Simulation summary

Calculations on Cr1 O4 Pd1 (space group Cmmm) with DFT (r2SCAN) yield a net moment of 0.00 μB/atom.
With r²SCAN+U+rVV10, we obtain for Tl6Mn3Br14 (space group P1) a net moment of 0.22 μB/atom.
With DFT (r2SCAN), we obtain for Al3 Sb1 Ti12 (space group Pmmm) a net moment of 0.84 μB/atom.
Calculations on MoI3 (space group P21/m) with r²SCAN+U+rVV10 yield a net moment of 0.00 μB/atom.
With DFT (r2SCAN), we obtain for Cr1 Mg3 N3 (space group P6₃/mmc) a net moment of 0.00 μB/atom.
With r²SCAN+U, we obtain for AgPuRuO6 (space group C2/c) a net moment of 0.00 μB/atom.
Calculations on K2Li2NpS4 (space group C2/m) with DFT (r2SCAN) yield a net moment of 0.33 μB/atom.
With DFT (r2SCAN), we obtain for Cr1 Pt6 Sc1 (space group P4/mmm) a net moment of 0.00 μB/atom.
Calculations on Ni3SnTe5 (space group P2/m) with DFT (r2SCAN) yield a net moment of 0.00 μB/atom.
With DFT (r2SCAN), we obtain for Ni4IrPd (space group P4/mmm) a net moment of 0.66 μB/atom.
Calculations on In2 Mn1 S2 Se2 (space group C2) with r²SCAN+rVV10 yield a net moment of 0.00 μB/atom.
With DFT (r2SCAN), we obtain for MoPd5Ag2 (space group I4/mmm) a net moment of 0.00 μB/atom.